Relaxed structures from a DFT study of SiCl3 adsorbed on Ni-terminated δ-Ni2Si(100) (axes b < a < c) precovered with 7.6 O per nm²

They can include metastable forms and reference structures, such as a clean host or a free molecule. Learned potentials proposed many of the starting structures, and made any amorphous part.

A slab (Cl3Ni48O8Si25), relaxed in rev-vdW-DF2 with the first 32 atoms held:
84
Lattice="10.2355 0 0 -0.551 10.2207 0 0 0 25" pbc="T T F"
Ni 0.311 1.679 6
Ni 7.85 4.234 6
Ni 5.154 6.789 6
Ni 2.457 9.344 6
Ni 4.737 0.949 6.646
Ni 2.041 3.504 6.646
Ni 9.58 6.059 6.646
Ni 6.883 8.614 6.646
Si 9.008 0.055 6.872
Si 6.311 2.61 6.872
Si 3.615 5.165 6.872
Si 0.918 7.72 6.872
Si 2.542 1.332 7.232
Si -0.155 3.887 7.232
Si 7.384 6.443 7.232
Si 4.687 8.998 7.232
Ni 8.507 2.226 7.459
Ni 5.81 4.782 7.459
Ni 3.114 7.337 7.459
Ni 0.417 9.892 7.459
Ni 6.777 0.401 8.104
Ni 4.081 2.956 8.104
Ni 1.384 5.511 8.104
Ni 8.923 8.067 8.104
Ni 0.762 2.154 8.508
Ni 8.3 4.709 8.508
Ni 5.604 7.264 8.508
Ni 2.907 9.819 8.508
Ni 9.268 0.329 9.154
Ni 6.571 2.884 9.154
Ni 3.874 5.439 9.154
Ni 1.178 7.994 9.154
Si 2.296 3.77 9.348
Si 7.127 8.854 9.293
Si 4.976 1.209 9.416
Si 9.834 6.336 9.396
Si 8.78 2.487 9.704
Si 0.648 10.187 9.742
Si 6.074 5.06 9.759
Si 3.361 7.623 9.767
Ni 0.119 4.172 9.95
Ni 2.78 1.607 10.031
Ni 7.634 6.693 9.961
Ni 4.954 9.246 9.953
Ni 7.212 0.841 10.519
Ni 4.486 3.443 10.569
Ni 1.856 5.966 10.592
Ni 9.371 8.504 10.575
Ni 7.999 4.235 10.904
Ni 5.21 6.88 10.957
Ni 2.365 9.409 10.992
Ni 0.35 1.803 11.097
Ni 6.963 8.556 11.549
Ni 2.083 3.648 11.615
Ni 9.536 6.193 11.639
Ni 4.679 0.803 11.662
Si 6.241 2.51 11.796
Si 8.97 0.113 11.875
Ni 5.959 4.754 12.106
Si 3.777 5.164 12.096
Ni 3.093 7.417 12.126
Si 0.876 7.766 12.063
Si 9.957 3.815 12.227
Si 2.417 1.44 12.374
Ni 8.39 2.261 12.356
Ni 0.355 10.046 12.35
Si 5.124 8.653 12.79
O 3.615 9.316 12.841
Ni 6.894 0.415 12.927
Ni 4.34 2.995 13.037
Ni 8.889 8.406 13.035
Ni 1.48 5.662 13.13
O -0.241 5.07 13.305
O 6.963 5.558 13.415
O 3.254 5.939 13.495
O 0.555 8.539 13.522
O 2.907 2.02 13.805
Si 7.021 7.1 13.809
O 5.535 7.772 14.137
Si 7.554 2.318 14.451
O 8.25 7.679 14.645
Cl 5.666 3.251 14.978
Cl 7.015 0.351 15.194
Cl 8.844 3.034 15.882

A slab (Cl3Ni48O8Si25), relaxed in rev-vdW-DF2 with the first 32 atoms held:
84
Lattice="10.2355 0 0 -0.551 10.2207 0 0 0 25" pbc="T T F"
Ni 0.311 1.679 6
Ni 7.85 4.234 6
Ni 5.154 6.789 6
Ni 2.457 9.344 6
Ni 4.737 0.949 6.646
Ni 2.041 3.504 6.646
Ni 9.58 6.059 6.646
Ni 6.883 8.614 6.646
Si 9.008 0.055 6.872
Si 6.311 2.61 6.872
Si 3.615 5.165 6.872
Si 0.918 7.72 6.872
Si 2.542 1.332 7.232
Si -0.155 3.887 7.232
Si 7.384 6.443 7.232
Si 4.687 8.998 7.232
Ni 8.507 2.226 7.459
Ni 5.81 4.782 7.459
Ni 3.114 7.337 7.459
Ni 0.417 9.892 7.459
Ni 6.777 0.401 8.104
Ni 4.081 2.956 8.104
Ni 1.384 5.511 8.104
Ni 8.923 8.067 8.104
Ni 0.762 2.154 8.508
Ni 8.3 4.709 8.508
Ni 5.604 7.264 8.508
Ni 2.907 9.819 8.508
Ni 9.268 0.329 9.154
Ni 6.571 2.884 9.154
Ni 3.874 5.439 9.154
Ni 1.178 7.994 9.154
Si 2.288 3.762 9.284
Si 4.972 1.21 9.409
Si 9.823 6.336 9.4
Si 7.116 8.868 9.391
Si 8.762 2.471 9.712
Si 3.361 7.655 9.701
Si 0.662 10.176 9.742
Si 6.112 5.052 9.769
Ni 0.079 4.15 9.932
Ni 2.779 1.612 10.04
Ni 7.649 6.697 10.004
Ni 4.928 9.271 10.053
Ni 4.562 3.42 10.546
Ni 1.769 5.952 10.518
Ni 7.125 0.96 10.578
Ni 9.453 8.479 10.628
Ni 5.223 6.879 10.913
Ni 0.343 1.729 11.027
Ni 7.939 4.119 11.01
Ni 2.416 9.45 10.977
Ni 1.999 3.608 11.521
Si 8.979 -0.001 11.747
Ni 4.714 1.021 11.704
Ni 9.59 6.131 11.657
Ni 6.863 8.487 11.654
Si 3.659 5.227 11.861
Ni 3.155 7.395 11.969
Si 6.272 2.674 12.199
Si -0.2 3.781 12.239
Ni 5.885 4.879 12.169
Si 0.964 7.741 12.171
Si 2.636 1.646 12.439
Ni 8.595 2.123 12.428
Ni 0.336 9.991 12.414
Ni 7.063 0.309 12.943
Ni 4.082 3.291 12.937
Si 4.839 8.555 12.871
Ni 1.689 5.655 12.976
Ni 8.826 8.302 13.037
O -0.123 5.009 13.321
O 4.63 10.142 13.274
O 6.868 5.548 13.545
O 1.883 0.813 13.581
O 7.076 2.129 13.571
O 0.432 8.404 13.601
Si 6.882 7.112 13.882
O 5.392 7.748 14.223
O 8.111 7.762 14.669
Si 3.537 3.867 15.032
Cl 2.482 5.78 15.133
Cl 2.278 2.654 16.11
Cl 5.202 4.214 16.192

A slab (Cl3Ni48O8Si25), relaxed in rev-vdW-DF2 with the first 32 atoms held:
84
Lattice="10.2355 0 0 -0.551 10.2207 0 0 0 25" pbc="T T F"
Ni 0.311 1.679 6
Ni 7.85 4.234 6
Ni 5.154 6.789 6
Ni 2.457 9.344 6
Ni 4.737 0.949 6.646
Ni 2.041 3.504 6.646
Ni 9.58 6.059 6.646
Ni 6.883 8.614 6.646
Si 9.008 0.055 6.872
Si 6.311 2.61 6.872
Si 3.615 5.165 6.872
Si 0.918 7.72 6.872
Si 2.542 1.332 7.232
Si -0.155 3.887 7.232
Si 7.384 6.443 7.232
Si 4.687 8.998 7.232
Ni 8.507 2.226 7.459
Ni 5.81 4.782 7.459
Ni 3.114 7.337 7.459
Ni 0.417 9.892 7.459
Ni 6.777 0.401 8.104
Ni 4.081 2.956 8.104
Ni 1.384 5.511 8.104
Ni 8.923 8.067 8.104
Ni 0.762 2.154 8.508
Ni 8.3 4.709 8.508
Ni 5.604 7.264 8.508
Ni 2.907 9.819 8.508
Ni 9.268 0.329 9.154
Ni 6.571 2.884 9.154
Ni 3.874 5.439 9.154
Ni 1.178 7.994 9.154
Si 7.128 8.86 9.32
Si 2.296 3.778 9.408
Si 9.824 6.337 9.405
Si 4.989 1.213 9.475
Si 8.773 2.474 9.723
Si 0.631 10.2 9.726
Si 6.068 5.072 9.759
Si 3.386 7.615 9.766
Ni 4.951 9.246 9.932
Ni 2.782 1.616 10.011
Ni 0.125 4.179 9.985
Ni 7.628 6.702 9.998
Ni 7.219 0.804 10.554
Ni 4.449 3.479 10.575
Ni 1.943 5.944 10.62
Ni 9.328 8.559 10.556
Ni 7.992 4.246 10.882
Ni 2.402 9.432 10.873
Ni 5.224 6.926 11.009
Ni 0.282 1.713 11.082
Ni 7.102 8.625 11.587
Ni 4.69 0.68 11.733
Ni 2.032 3.629 11.737
Ni 9.475 6.129 11.667
Si 0.898 7.718 11.748
Si 6.179 2.481 11.774
Ni 5.959 4.75 12.082
Si 3.781 5.253 12.11
Si 9.936 3.758 12.246
Ni 3.093 7.567 12.21
Si 9.023 0.139 12.28
Si 2.543 1.298 12.307
Ni 8.317 2.275 12.337
Ni 0.534 9.881 12.31
Si 5.324 8.467 12.908
Ni 6.857 0.405 12.971
Ni 4.35 3.025 12.995
Ni 9.235 8.114 13.048
Ni 1.423 5.791 13.105
O 3.887 9.235 13.097
O -0.235 5.024 13.313
O 2.507 2.518 13.415
O 7.052 5.316 13.484
O 3.214 5.997 13.508
O 9.404 9.978 13.629
Si 7.238 6.818 13.945
O 5.815 7.6 14.238
Si 7.49 2.354 14.444
O 8.53 7.396 14.65
Cl 5.503 3.133 14.974
Cl 7.082 0.359 15.235
Cl 8.685 3.186 15.895

A slab (Cl3Ni48O8Si25), relaxed in rev-vdW-DF2 with the first 32 atoms held:
84
Lattice="10.2355 0 0 -0.551 10.2207 0 0 0 25" pbc="T T F"
Ni 0.311 1.679 6
Ni 7.85 4.234 6
Ni 5.154 6.789 6
Ni 2.457 9.344 6
Ni 4.737 0.949 6.646
Ni 2.041 3.504 6.646
Ni 9.58 6.059 6.646
Ni 6.883 8.614 6.646
Si 9.008 0.055 6.872
Si 6.311 2.61 6.872
Si 3.615 5.165 6.872
Si 0.918 7.72 6.872
Si 2.542 1.332 7.232
Si -0.155 3.887 7.232
Si 7.384 6.443 7.232
Si 4.687 8.998 7.232
Ni 8.507 2.226 7.459
Ni 5.81 4.782 7.459
Ni 3.114 7.337 7.459
Ni 0.417 9.892 7.459
Ni 6.777 0.401 8.104
Ni 4.081 2.956 8.104
Ni 1.384 5.511 8.104
Ni 8.923 8.067 8.104
Ni 0.762 2.154 8.508
Ni 8.3 4.709 8.508
Ni 5.604 7.264 8.508
Ni 2.907 9.819 8.508
Ni 9.268 0.329 9.154
Ni 6.571 2.884 9.154
Ni 3.874 5.439 9.154
Ni 1.178 7.994 9.154
Si 7.102 8.865 9.278
Si 4.994 1.21 9.396
Si 2.272 3.801 9.418
Si 9.827 6.297 9.357
Si 8.793 2.486 9.723
Si 0.689 10.173 9.657
Si 6.072 5.07 9.793
Si 3.356 7.635 9.764
Ni 2.819 1.648 9.951
Ni 7.62 6.703 9.954
Ni 4.92 9.256 10.004
Ni 0.087 4.138 10.161
Ni 7.199 0.841 10.547
Ni 9.335 8.544 10.503
Ni 4.577 3.453 10.623
Ni 1.862 5.962 10.586
Ni 7.947 4.25 10.929
Ni 0.468 1.608 10.967
Ni 5.174 6.85 11.004
Ni 2.406 9.497 11.001
Ni 6.841 8.597 11.517
Ni 9.474 6.249 11.578
Ni 4.708 1.002 11.666
Ni 2.047 3.686 11.728
Si 6.428 2.576 11.89
Si 0.867 7.892 11.859
Si 8.501 10.209 11.864
Ni 8.609 2.147 12.107
Si 3.739 5.247 12.082
Si 2.454 1.28 12.215
Ni 3.093 7.534 12.174
Ni 5.939 4.849 12.282
Si -0.141 4.021 12.536
Ni 0.416 9.917 12.677
Si 4.872 8.697 12.846
Ni 8.878 8.221 12.916
Ni 7.056 0.471 12.975
Ni 4.214 3.11 13.109
Ni 1.414 5.957 13.103
O 5.163 0.029 13.318
O 2.496 2.512 13.341
O 9.881 5.45 13.348
O 6.013 3.139 13.416
Si 6.965 7.206 13.42
O 9.666 2.79 13.486
O 3.209 6.05 13.478
O 6.967 5.63 13.625
O 5.644 7.929 14.127
Si 8.939 9.177 14.87
Cl 0.964 0.252 14.997
Cl 7.901 0.387 15.168
Cl 8.995 8.123 16.638

A slab (Ni48O8Si24), relaxed in rev-vdW-DF2 with the first 32 atoms held:
80
Lattice="10.2355 0 0 -0.551 10.2207 0 0 0 25" pbc="T T F"
Ni 0.311 1.679 6
Ni 7.85 4.234 6
Ni 5.154 6.789 6
Ni 2.457 9.344 6
Ni 4.737 0.949 6.646
Ni 2.041 3.504 6.646
Ni 9.58 6.059 6.646
Ni 6.883 8.614 6.646
Si 9.008 0.055 6.872
Si 6.311 2.61 6.872
Si 3.615 5.165 6.872
Si 0.918 7.72 6.872
Si 2.542 1.332 7.232
Si -0.155 3.887 7.232
Si 7.384 6.443 7.232
Si 4.687 8.998 7.232
Ni 8.507 2.226 7.459
Ni 5.81 4.782 7.459
Ni 3.114 7.337 7.459
Ni 0.417 9.892 7.459
Ni 6.777 0.401 8.104
Ni 4.081 2.956 8.104
Ni 1.384 5.511 8.104
Ni 8.923 8.067 8.104
Ni 0.762 2.154 8.508
Ni 8.3 4.709 8.508
Ni 5.604 7.264 8.508
Ni 2.907 9.819 8.508
Ni 9.268 0.329 9.154
Ni 6.571 2.884 9.154
Ni 3.874 5.439 9.154
Ni 1.178 7.994 9.154
Si 2.305 3.767 9.332
Si 7.121 8.857 9.298
Si 4.979 1.215 9.422
Si 9.828 6.338 9.398
Si 8.766 2.488 9.723
Si 0.653 10.18 9.736
Si 6.066 5.047 9.784
Si 3.357 7.617 9.768
Ni 0.116 4.169 9.924
Ni 2.788 1.608 10.016
Ni 7.622 6.686 9.952
Ni 4.941 9.242 9.962
Ni 7.162 0.848 10.48
Ni 4.568 3.417 10.58
Ni 1.841 5.96 10.578
Ni 9.365 8.49 10.58
Ni 7.987 4.275 10.91
Ni 5.186 6.852 10.98
Ni 2.359 9.402 11.008
Ni 0.413 1.795 11.068
Ni 2.081 3.654 11.586
Ni 9.53 6.18 11.643
Ni 6.94 8.507 11.556
Ni 4.666 0.828 11.682
Si 8.961 0.068 11.822
Si 6.236 2.495 12.043
Ni 8.452 2.218 12.133
Si 3.777 5.159 12.104
Ni 3.065 7.393 12.13
Si 0.85 7.764 12.086
Si 9.988 3.814 12.19
Ni 5.962 4.73 12.221
Si 2.382 1.437 12.383
Ni 0.33 10.041 12.368
Si 5.062 8.636 12.747
Ni 6.892 0.388 12.797
O 3.578 9.37 12.8
Ni 4.178 3.001 12.982
Ni 8.847 8.397 13.05
Ni 1.443 5.658 13.119
O 9.963 5.025 13.316
O 3.219 5.938 13.495
O 0.519 8.537 13.541
O 6.767 5.6 13.607
O 2.911 1.978 13.832
Si 6.935 7.156 13.904
O 5.491 7.94 14.193
O 8.204 7.728 14.68
